* HgTl2SiSe4 (space group I-42m, #121): r²SCAN+rVV10 computed bandgap 1.21 eV
* Zn4SeTe3 (space group R-3m, #166): PBEsol computed bandgap 0.00 eV
* SnZrHfS6 (space group Cm, #8): DD-r²SCANH computed bandgap 1.77 eV
* ScLuLa6O2 (space group Fm-3m, #225), +1% (001) biaxial strain: HSE06 computed bandgap 0.00 eV
* AlGa (space group R-3m): HSE06 computed bandgap 0.00 eV
* Cd3Zn2S4Te (space group R3m): HISS computed bandgap 1.55 eV
* ZnCdTe2 (space group Pmc21, #26): r2SCAN computed bandgap 1.40 eV
* Ti2W2S7Se (space group P3m1, #156), -1.5% (0001) biaxial strain: PBEsol+DMFT computed bandgap 0.00 eV